First-principles data

rhombohedral CdSc2SnO6 (R3, No. 146), under uniaxial strain of +1% in the [0001] direction, other dimensions fixed by r2SCAN → median of the energy distribution of optical transitions 8.222 eV, energy relative to the unstrained structure 0.717 meV per atom, longitudinal stress in uniaxial tension (+) or compression (−) 2.309 GPa
cubic SiC2N4 (Pn-3m, No. 224), biaxial ε∥ = +1.2%, (111) plane by PBEsol → median of the energy distribution of optical transitions 5.949 eV, energy relative to the unstrained structure 0.007 meV per atom, average in-plane stress (σxx + σyy)/2 (tensile > 0) -0.022 GPa